Task: estimate the r2SCAN result for Mg2Rh3Si (#65).
Answer: reaction energy for release of solid Mg 1.14 eV per Mg atom and weight loss as magnesium in the first decomposition step 8.6 %

Experimentally, HfSiO4 (I41/amd) has a formation enthalpy of -3.5422 eV/atom (hafnon (zircon structure), 298 K, drop solution calorimetry).
Q: What does r²SCAN+U give for zircon-type HfSiO4?
A: The formation energy from the elements is -3.5 eV atom⁻¹.